Simulation summary

| Compound | System | Functional | Remark | Log10 of the rate of crossing the barrier in s⁻¹ (from the gas at 1 Torr, per free site, 100 °C) | Log10 of the rate of crossing the barrier in s⁻¹ (from the gas at 1 Torr, per free site, 200 °C) | Log10 of the rate of crossing the barrier in s⁻¹ (from the gas at 1 Torr, per free site, 300 °C) | Log10 of the rate of crossing the barrier in s⁻¹ (from the gas at 1 Torr, per free site, 400 °C) | Log10 of the rate constant of crossing the barrier in s⁻¹ (from the adsorbed state, 100 °C) | Log10 of the rate constant of crossing the barrier in s⁻¹ (from the adsorbed state, 200 °C) |
|---|---|---|---|---|---|---|---|---|---|
| low-cristobalite SiO$_{2}$(101) with 4.9 single silanol groups per square nanometre | reaction O-Mn(C5H5)* + H2O → O-Mn(OH)* + CpH (co-reactant's ligand exchange; following O-H* + MnCp2 → O-Mn(C5H5)* + CpH; the grafted Mn is bonded to one O and one OH of the surface), surface cell area 1.63 nm² | transition-state theory on r²SCAN+rVV10 | this method missed its lab check on barriers; a lower path may exist; the products lie above the transition state; the reference surface isn't in its lowest form; the reference surface relaxed to a lower form | 4.6 | 3.9 | 3.6 | 3.3 | 6.2 | 7.6 |